[DFT (LDA)] Al2 Sc9 Zr1 [P4/mmm, tetragonal], Ge atom occupying an Al lattice site (Ge(Al)), site fraction 1/4 (remark: doubtful: it includes the strain energy of another functional's geometry): energy of substitution = -0.72 eV
[r2SCAN+D3(BJ)] Sb2S3 [P-1], Br substituting for S (site 1 of 6), 1 in 24: energy of substitution = 0.50 eV
[hybrid DFT (HSE06)] KBa4Bi3O [Fmmm], Y substituting for Ba, 1 in 16 (remark: doubtful: a missing or small moment may come from starting with too little spin, or none): energy of substitution = 0.50 eV
[PET-OMat-S (machine-learned potential)] In1 Sb3 Sn2 [I4/mmm, tetragonal], Te atom occupying a Sb lattice site (Te(Sb)) (next to 1 In and 5 Sn), site fraction 1/15: energy of substitution = -0.63 eV